- monoclinic Zr7C3N4 in #12: OFR2 density of states within about 0.4 eV of the Fermi level 0.265 states/eV per atom
- HfTa2N in P4/nmm, Mo substituting for Hf, 1 in 8: BEEF-vdW density of states within about 0.4 eV of the Fermi level 0.717 states/eV per atom